crystal & system & theory & remark & result \\
\hline
a-GaZnO (Ga:Zn = 1:1) & O atom (neighbours Ga at 1.85 Å (which has 4 O), Ga at 1.88 Å (4 O), Zn at 1.94 Å (4 O)), melt-quench model no. 1, without defects, 1 eV smearing, energy calibration from the experimental ZnO peak position & LAK with a full core hole on r2SCAN geometries & such values missed their lab check; a learned potential made the glass & E$_{onset}$ (O K-edge, σ = 0.25 Mb) 532.60 eV; centroid energy of the O K-edge absorption spectrum between 528 and 548 eV 538.75 eV; O K-edge XANES peak energy (peak 1 of 2) 534.3 eV; position of the 2nd of 2 oxygen K-edge absorption peaks 536.5 eV \\
a-In–Ga–Zn–O with cation ratio In:Ga:Zn = 3:2:1 & O atom (neighbours Ga at 1.85 Å (which has 5 O), In at 2.16 Å (6 O), In at 2.23 Å (6 O)), melt-quench model no. 3, without defects, 1 eV smearing, energy calibration from the experimental ZnO peak position & r2SCAN with half a core hole & such values missed their lab check; a learned potential made the glass & E$_{onset}$ (O K-edge, σ = 0.25 Mb) 531.32 eV; centroid energy of the O K-edge absorption spectrum between 528 and 548 eV 538.56 eV; O K-edge XANES peak energy (peak 1 of 3) 532.8 eV; position of the 2nd of 3 oxygen K-edge absorption peaks 537.5 eV; energy of the 3rd of 3 peaks in the O K-edge XAS spectrum 545.3 eV \\
amorphous In-Ga oxide (In:Ga = 1:5) & O atom (neighbours Ga at 1.88 Å (which has 4 O), Ga at 1.98 Å (6 O), Ga at 2.00 Å (5 O), Ga at 2.30 Å (5 O)), defect-free, quenched sample 1, 1 eV broadening, energy scale calibrated to ZnO's measured peak & r2SCAN with a full core hole & such values missed their lab check; a learned potential made the glass & E$_{onset}$ (O K-edge, σ = 0.25 Mb) 532.94 eV; centroid energy of the O K-edge absorption spectrum between 528 and 548 eV 538.53 eV; O K-edge XANES peak energy (peak 1 of 3) 535.3 eV; position of the 2nd of 3 oxygen K-edge absorption peaks 537.7 eV; energy of the 3rd of 3 peaks in the O K-edge XAS spectrum 539.7 eV \\
a-In–Ga–Zn–O with cation ratio In:Ga:Zn = 1:1:2 & O atom (neighbours Zn at 1.95 Å (which has 4 O), In at 2.12 Å (6 O), In at 2.14 Å (5 O), In at 2.29 Å (6 O)), melt-quench model no. 7, without defects, 1 eV smearing, energy calibration from the experimental ZnO peak position & LAK with a full core hole on r2SCAN geometries & such values missed their lab check; a learned potential made the glass & E$_{onset}$ (O K-edge, σ = 0.25 Mb) 531.37 eV; centroid energy of the O K-edge absorption spectrum between 528 and 548 eV 538.50 eV; O K-edge XANES peak energy (peak 1 of 3) 532.9 eV; position of the 2nd of 3 oxygen K-edge absorption peaks 536.2 eV; energy of the 3rd of 3 peaks in the O K-edge XAS spectrum 540.6 eV \\
a-GaZnO (Ga:Zn = 1:5) & O atom (of a hydroxyl; neighbours Zn at 1.92 Å (which has 4 O), Zn at 2.08 Å (5 O), Zn at 2.09 Å (4 O); H at 1.003 Å; 1.0 Å from the defect) at interstitial H (charge +1; as a hydroxyl; nearest metals Zn at 2.5 Å, Zn at 2.6 Å, Zn at 2.6 Å, Zn at 2.7 Å and Zn at 2.7 Å), broadening of 1 eV, energy axis shifted so the ZnO peak matches experiment & LAK with a full core hole on r2SCAN geometries & such values missed their lab check; a learned potential made the glass; includes a lasting rearrangement of the glass & E$_{onset}$ (O K-edge, σ = 0.25 Mb) 533.42 eV; centroid energy of the O K-edge absorption spectrum between 528 and 548 eV 539.88 eV; O K-edge XANES peak energy (peak 1 of 3) 535.8 eV; position of the 2nd of 3 oxygen K-edge absorption peaks 539.4 eV; energy of the 3rd of 3 peaks in the O K-edge XAS spectrum 546.0 eV \\
amorphous In-Ga-Zn oxide (In:Ga:Zn = 3:1:2) & O atom (neighbours Zn at 1.91 Å (which has 4 O), Zn at 1.92 Å (4 O), In at 2.07 Å (5 O)), defect-free, quenched sample 5, 1 eV broadening, energy scale calibrated to ZnO's measured peak & r2SCAN with half a core hole & such values missed their lab check; a learned potential made the glass & E$_{onset}$ (O K-edge, σ = 0.25 Mb) 531.39 eV; centroid energy of the O K-edge absorption spectrum between 528 and 548 eV 538.61 eV; photon energy at the only peak of the oxygen K-edge X-ray absorption spectrum 536.6 eV \\
a-InGaO (In:Ga = 1:1) & O atom (neighbours Ga at 1.84 Å (which has 4 O), Ga at 1.87 Å (5 O), Ga at 2.01 Å (5 O)), melt-quench model no. 5, without defects, 1 eV smearing, energy calibration from the experimental ZnO peak position & LAK with a full core hole on r2SCAN geometries & such values missed their lab check; a learned potential made the glass & E$_{onset}$ (O K-edge, σ = 0.25 Mb) 532.57 eV; centroid energy of the O K-edge absorption spectrum between 528 and 548 eV 538.98 eV; O K-edge XANES peak energy (peak 1 of 2) 534.4 eV; position of the 2nd of 2 oxygen K-edge absorption peaks 541.8 eV \\
a-In–Ga–Zn–O with cation ratio In:Ga:Zn = 4:2:3 & O atom (neighbours Ga at 1.80 Å (which has 4 O), Zn at 2.08 Å (4 O), In at 2.12 Å (5 O)), melt-quench model no. 6, without defects, 1 eV smearing, energy calibration from the experimental ZnO peak position & r2SCAN with half a core hole & such values missed their lab check; a learned potential made the glass & E$_{onset}$ (O K-edge, σ = 0.25 Mb) 531.92 eV; centroid energy of the O K-edge absorption spectrum between 528 and 548 eV 538.58 eV; O K-edge XANES peak energy (peak 1 of 3) 534.7 eV; position of the 2nd of 3 oxygen K-edge absorption peaks 537.1 eV; energy of the 3rd of 3 peaks in the O K-edge XAS spectrum 543.1 eV \\
amorphous In-Zn oxide (In:Zn = 5:1) & O atom (neighbours In at 2.07 Å (which has 5 O), In at 2.08 Å (5 O), In at 2.08 Å (6 O)), defect-free, quenched sample 6, 1 eV broadening, energy scale calibrated to ZnO's measured peak & r2SCAN with half a core hole & such values missed their lab check; a learned potential made the glass & E$_{onset}$ (O K-edge, σ = 0.25 Mb) 531.22 eV; centroid energy of the O K-edge absorption spectrum between 528 and 548 eV 538.72 eV; O K-edge XANES peak energy (peak 1 of 4) 533.2 eV; position of the 2nd of 4 oxygen K-edge absorption peaks 537.4 eV; energy of the 3rd of 4 peaks in the O K-edge XAS spectrum 539.7 eV; X-ray absorption peak energy E$_{p}$ (O K edge, 4th of 4 peaks) 546.8 eV \\
a-InZnO (In:Zn = 2:1) & O atom (neighbours In at 2.13 Å (which has 6 O), In at 2.17 Å (5 O), In at 2.18 Å (5 O), In at 2.24 Å (5 O)), melt-quench model no. 2, without defects, 1 eV smearing, energy calibration from the experimental ZnO peak position & LAK with a full core hole on r2SCAN geometries & such values missed their lab check; a learned potential made the glass & E$_{onset}$ (O K-edge, σ = 0.25 Mb) 531.48 eV; centroid energy of the O K-edge absorption spectrum between 528 and 548 eV 538.30 eV; O K-edge XANES peak energy (peak 1 of 3) 533.2 eV; position of the 2nd of 3 oxygen K-edge absorption peaks 537.0 eV; energy of the 3rd of 3 peaks in the O K-edge XAS spectrum 539.7 eV \\
a-In–Ga–Zn–O with cation ratio In:Ga:Zn = 10:1:1 & O atom (neighbours Ga at 1.89 Å (which has 4 O), In at 2.13 Å (5 O), In at 2.19 Å (6 O)), melt-quench model no. 5, without defects, 1 eV smearing, energy calibration from the experimental ZnO peak position & r2SCAN with half a core hole & such values missed their lab check; a learned potential made the glass & E$_{onset}$ (O K-edge, σ = 0.25 Mb) 531.44 eV; centroid energy of the O K-edge absorption spectrum between 528 and 548 eV 538.44 eV; O K-edge XANES peak energy (peak 1 of 3) 534.1 eV; position of the 2nd of 3 oxygen K-edge absorption peaks 538.0 eV; energy of the 3rd of 3 peaks in the O K-edge XAS spectrum 545.5 eV \\
a-InZnO (In:Zn = 1:2) & O atom (neighbours Zn at 1.98 Å (which has 4 O), Zn at 2.00 Å (5 O), In at 2.21 Å (6 O), In at 2.36 Å (6 O)), melt-quench model no. 7, without defects, 1 eV smearing, energy calibration from the experimental ZnO peak position & r2SCAN with a full core hole & such values missed their lab check; a learned potential made the glass & E$_{onset}$ (O K-edge, σ = 0.25 Mb) 531.53 eV; centroid energy of the O K-edge absorption spectrum between 528 and 548 eV 538.21 eV; O K-edge XANES peak energy (peak 1 of 3) 533.0 eV; position of the 2nd of 3 oxygen K-edge absorption peaks 537.3 eV; energy of the 3rd of 3 peaks in the O K-edge XAS spectrum 544.7 eV \\
amorphous InGaZnO$_{4}$ cooled from the melt at 3 K/ps & O atom (of a hydroxyl; neighbours Ga at 1.84 Å (which has 4 O), Zn at 2.02 Å (5 O); H at 0.983 Å; 0.98 Å from the defect) at interstitial H (charge +1; as a hydroxyl; nearest metals Ga at 2.4 Å, Zn at 2.5 Å, In at 2.9 Å, Zn at 3.0 Å and Ga at 3.3 Å), broadening of 1 eV, energy axis shifted so the ZnO peak matches experiment & LAK with a full core hole on r2SCAN geometries & such values missed their lab check; a learned potential made the glass & E$_{onset}$ (O K-edge, σ = 0.25 Mb) 533.94 eV; centroid energy of the O K-edge absorption spectrum between 528 and 548 eV 539.57 eV; O K-edge XANES peak energy (peak 1 of 2) 536.9 eV; position of the 2nd of 2 oxygen K-edge absorption peaks 545.3 eV \\
a-In–Ga–Zn–O with cation ratio In:Ga:Zn = 5:1:6 & O atom (of a hydroxyl; neighbours Zn at 2.01 Å (which has 4 O), Zn at 2.08 Å (4 O), Zn at 2.14 Å (5 O); H at 0.974 Å; 0.97 Å from the defect) at interstitial H (charge +1; as a hydroxyl; nearest metals Zn at 2.5 Å, Zn at 2.5 Å, Zn at 2.5 Å, Zn at 2.6 Å and Zn at 2.8 Å), broadening of 1 eV, energy axis shifted so the ZnO peak matches experiment & r2SCAN with half a core hole & such values missed their lab check; a learned potential made the glass; includes a lasting rearrangement of the glass & E$_{onset}$ (O K-edge, σ = 0.25 Mb) 534.36 eV; centroid energy of the O K-edge absorption spectrum between 528 and 548 eV 539.80 eV; photon energy at the only peak of the oxygen K-edge X-ray absorption spectrum 539.1 eV \\
amorphous In-Ga-Zn oxide (In:Ga:Zn = 2:1:2) & O atom (neighbours Ga at 1.98 Å (which has 5 O), Zn at 2.00 Å (4 O), In at 2.10 Å (5 O), Zn at 2.13 Å (5 O)), defect-free, quenched sample 6, 1 eV broadening, energy scale calibrated to ZnO's measured peak & r2SCAN with a full core hole & such values missed their lab check; a learned potential made the glass & E$_{onset}$ (O K-edge, σ = 0.25 Mb) 531.77 eV; centroid energy of the O K-edge absorption spectrum between 528 and 548 eV 538.66 eV; O K-edge XANES peak energy (peak 1 of 3) 535.0 eV; position of the 2nd of 3 oxygen K-edge absorption peaks 540.3 eV; energy of the 3rd of 3 peaks in the O K-edge XAS spectrum 546.3 eV \\
amorphous In-Zn oxide (In:Zn = 1:5) & O atom (neighbours Zn at 2.01 Å (which has 4 O), Zn at 2.02 Å (4 O), In at 2.07 Å (4 O), Zn at 2.13 Å (5 O); 2.55 Å from the defect) at an O vacancy (charge 0; the missing O was bonded to 3 In and 2 Zn; nearest metals In at 1.5 Å, Zn at 2.2 Å, Zn at 2.3 Å, In at 2.6 Å and In at 2.6 Å), 1 eV broadening, energy scale calibrated to ZnO's measured peak & LAK with a full core hole on r2SCAN geometries & such values missed their lab check; a learned potential made the glass & E$_{onset}$ (O K-edge, σ = 0.25 Mb) 531.17 eV; centroid energy of the O K-edge absorption spectrum between 528 and 548 eV 538.09 eV; O K-edge XANES peak energy (peak 1 of 3) 535.0 eV; position of the 2nd of 3 oxygen K-edge absorption peaks 536.8 eV; energy of the 3rd of 3 peaks in the O K-edge XAS spectrum 539.6 eV \\
a-In–Ga–Zn–O with cation ratio In:Ga:Zn = 1:4:1 & O atom (of a hydroxyl; neighbours Ga at 1.83 Å (which has 4 O), Zn at 2.01 Å (5 O); H at 1.008 Å; 1.01 Å from the defect) at interstitial H (charge +1; as a hydroxyl; nearest metals Ga at 2.3 Å, Ga at 2.4 Å, Zn at 2.5 Å, Zn at 2.6 Å and Ga at 3.1 Å), broadening of 1 eV, energy axis shifted so the ZnO peak matches experiment & r2SCAN with a full core hole & such values missed their lab check; a learned potential made the glass & E$_{onset}$ (O K-edge, σ = 0.25 Mb) 534.06 eV; centroid energy of the O K-edge absorption spectrum between 528 and 548 eV 539.80 eV; O K-edge XANES peak energy (peak 1 of 3) 536.7 eV; position of the 2nd of 3 oxygen K-edge absorption peaks 539.7 eV; energy of the 3rd of 3 peaks in the O K-edge XAS spectrum 545.4 eV \\
a-InZnO (In:Zn = 1:3) & O atom (of a hydroxyl; neighbours Zn at 2.09 Å (which has 4 O), In at 2.19 Å (6 O), In at 2.34 Å (6 O); H at 0.986 Å; 0.99 Å from the defect) at interstitial H (charge +1; as a hydroxyl; nearest metals Zn at 2.4 Å, Zn at 2.4 Å, Zn at 2.6 Å, In at 2.6 Å and In at 2.9 Å), broadening of 1 eV, energy axis shifted so the ZnO peak matches experiment & r2SCAN with half a core hole & such values missed their lab check; a learned potential made the glass & E$_{onset}$ (O K-edge, σ = 0.25 Mb) 533.58 eV; centroid energy of the O K-edge absorption spectrum between 528 and 548 eV 539.81 eV; O K-edge XANES peak energy (peak 1 of 3) 536.0 eV; position of the 2nd of 3 oxygen K-edge absorption peaks 539.4 eV; energy of the 3rd of 3 peaks in the O K-edge XAS spectrum 543.2 eV \\
amorphous In-Ga-Zn oxide (In:Ga:Zn = 1:3:6) & O atom (neighbours Zn at 2.04 Å (which has 4 O), Ga at 2.07 Å (5 O), In at 2.17 Å (5 O), In at 2.24 Å (6 O)), defect-free, quenched sample 6, 1 eV broadening, energy scale calibrated to ZnO's measured peak & r2SCAN with a full core hole & such values missed their lab check; a learned potential made the glass & E$_{onset}$ (O K-edge, σ = 0.25 Mb) 531.87 eV; centroid energy of the O K-edge absorption spectrum between 528 and 548 eV 538.13 eV; O K-edge XANES peak energy (peak 1 of 3) 534.0 eV; position of the 2nd of 3 oxygen K-edge absorption peaks 537.4 eV; energy of the 3rd of 3 peaks in the O K-edge XAS spectrum 543.4 eV \\
a-In–Ga–Zn–O with cation ratio In:Ga:Zn = 2:1:1 & O atom (neighbours Ga at 1.83 Å (which has 4 O), In at 2.10 Å (6 O), In at 2.21 Å (6 O)), melt-quench model no. 5, without defects, 1 eV smearing, energy calibration from the experimental ZnO peak position & r2SCAN with half a core hole & such values missed their lab check; a learned potential made the glass & E$_{onset}$ (O K-edge, σ = 0.25 Mb) 531.93 eV; centroid energy of the O K-edge absorption spectrum between 528 and 548 eV 538.59 eV; O K-edge XANES peak energy (peak 1 of 2) 534.0 eV; position of the 2nd of 2 oxygen K-edge absorption peaks 539.6 eV \\
a-InGaO (In:Ga = 2:1) & mean spectrum of 8 random O atoms, melt-quench model no. 3, without defects, 1 eV smearing, energy calibration from the experimental ZnO peak position & r2SCAN with half a core hole & such values missed their lab check; a learned potential made the glass & E$_{onset}$ (O K-edge, σ = 0.25 Mb) 531.38 eV; centroid energy of the O K-edge absorption spectrum between 528 and 548 eV 538.53 eV; O K-edge XANES peak energy (peak 1 of 3) 533.2 eV; position of the 2nd of 3 oxygen K-edge absorption peaks 536.3 eV; energy of the 3rd of 3 peaks in the O K-edge XAS spectrum 539.1 eV \\
amorphous In-Ga oxide (In:Ga = 1:2) & O atom (neighbours Ga at 1.76 Å (which has 4 O), Ga at 1.77 Å (4 O)), defect-free, quenched sample 7, 1 eV broadening, energy scale calibrated to ZnO's measured peak & LAK with a full core hole on r2SCAN geometries & such values missed their lab check; a learned potential made the glass & E$_{onset}$ (O K-edge, σ = 0.25 Mb) 531.72 eV; centroid energy of the O K-edge absorption spectrum between 528 and 548 eV 538.42 eV; O K-edge XANES peak energy (peak 1 of 4) 535.4 eV; position of the 2nd of 4 oxygen K-edge absorption peaks 539.8 eV; energy of the 3rd of 4 peaks in the O K-edge XAS spectrum 541.3 eV; X-ray absorption peak energy E$_{p}$ (O K edge, 4th of 4 peaks) 544.0 eV \\
a-In–Ga–Zn–O with cation ratio In:Ga:Zn = 5:1:3 & O atom (neighbours Zn at 1.98 Å (which has 4 O), In at 2.10 Å (5 O), In at 2.26 Å (5 O), In at 2.28 Å (5 O)), melt-quench model no. 5, without defects, 1 eV smearing, energy calibration from the experimental ZnO peak position & LAK with a full core hole on r2SCAN geometries & such values missed their lab check; a learned potential made the glass & E$_{onset}$ (O K-edge, σ = 0.25 Mb) 531.55 eV; centroid energy of the O K-edge absorption spectrum between 528 and 548 eV 538.29 eV; O K-edge XANES peak energy (peak 1 of 2) 533.5 eV; position of the 2nd of 2 oxygen K-edge absorption peaks 539.2 eV \\
a-In–Ga–Zn–O with cation ratio In:Ga:Zn = 2:2:1 & O atom (neighbours Ga at 1.97 Å (which has 5 O), In at 2.17 Å (5 O), In at 2.32 Å (5 O), In at 2.33 Å (5 O)), melt-quench model no. 6, without defects, 1 eV smearing, energy calibration from the experimental ZnO peak position & r2SCAN with half a core hole & such values missed their lab check; a learned potential made the glass & E$_{onset}$ (O K-edge, σ = 0.25 Mb) 531.54 eV; centroid energy of the O K-edge absorption spectrum between 528 and 548 eV 538.27 eV; O K-edge XANES peak energy (peak 1 of 3) 533.0 eV; position of the 2nd of 3 oxygen K-edge absorption peaks 535.2 eV; energy of the 3rd of 3 peaks in the O K-edge XAS spectrum 537.4 eV \\